DFT results

## tetradymite-type Sb2SeTe2 in R-3m, sheet, 1 layer
LDA results
cleavage energy E_cl: 0.3 J m⁻²

## ordered Si0.5Ge0.5 in #12, (100)-oriented surface, 12.8 Å film, hydrogen-capped
PBE0@PBE results
conduction band minimum below the vacuum level: 3.1 eV

## GeSc2Se2Te2 in #44, (100)-oriented surface, 14.0 Å film
PBEsol results
surface energy: 0.3 J m⁻²

## Ta3AlC2 (tantalum aluminum carbide) in #194
LDA results
cell parameter a: 3.064 Å
c: 19.01 Å
measured: a = 3.09, c = 19.15 Å (MAX phase)

## SrTaNO2 in #26, (010)-oriented surface, 11.5 Å film
PBE results
conduction band minimum below the vacuum level: 3.6 eV

## MgCd2Zn3O6 (magnesium cadmium zinc oxide) in #6
PBE results
density: 6.397 g/cm3
⟨d_NN⟩: 2.087 Å
cell parameter a: 5.529 Å
unit cell dimension b: 3.183 Å
c: 7.988 Å
conventional-cell β: 91.75 degrees

## TiAlN2 in P3m1, (11-20) surface, 6.3 Å film
LDA results
conduction band minimum below the vacuum level: 3.3 eV

## Zn2PI in #160
PBE+D3(BJ) results
directionally averaged hole effective mass (harmonic mean): 0.232 m_0
G_H: 12.67 GPa
E_VRH: 33.94 GPa
C11: 96.86 GPa
C12: 37.97 GPa